Computed values

We ran PET-OMAD-S (machine-learned potential) on Cu4Ag2Ca (I4/mmm, #139) and found that its elastic stiffness c11 is 144.5 GPa, its elastic stiffness c12 is 77.19 GPa, its elastic stiffness c13 is 56.50 GPa, its elastic stiffness c33 is 179.0 GPa and its elastic stiffness c44 is -15.17 GPa.
We ran DFT-HSE06 on CoIrV (P6_3/mmc, #194) ((0001) in-plane biaxial strain of +1.5%) (remark: without LO-TO splitting) and found that its ω_max(Γ) is 269 cm-1.
We ran PET-MAD-S 1.6 (machine-learned potential) on SrPt3Tl2 (P6/mmm) and found that its elastic stiffness c44 is 33.94 GPa, its Poisson's ratio (Voigt–Reuss–Hill average) is 0.340, its longitudinal wave velocity of the polycrystalline aggregate is 3.336 km s⁻¹, its shear sound speed (polycrystalline) is 1.641 km s⁻¹ and its ΘD (elastic) is 196.4 K.
When In3BP4 (R3m, #160) is calculated with DFT-r2SCAN, the lowest zone-center optical phonon frequency (negative if imaginary) is 44.91 cm-1.
We ran DFT-HSE06 on ZnCaC2N4 (R-3m, #166) ((2,2) superlattice) and found that its calculated band gap is 4.0 eV.
When AlGaAsSb (P3m1, #156) (at 4 gigapascals) is calculated with DFT-PBEsol, the calculated direct band gap is 0.405 eV.
When WZn3N4 (I-42m, #121) is calculated with r2SCAN+D3(BJ)+SOC, the volume per atom is 12 Å^3/atom.
We ran DFT (LDA) on Cu7Ru (P4/mmm, #123) and found that its volume per atom is 11 Å^3/atom.